[RPBE] interstitial O at the asymmetric 33.6° grain boundary (-2 -13 5)/(-3 -3 2) (Σ33) in bcc Mo, site ranked 47 of 90 from the most stable by a learned potential, 0.72 solute atoms per nm² (remark: not checked against measurements): segregation energy relative to the most stable bulk Mo site (negative = bound) = -0.97 eV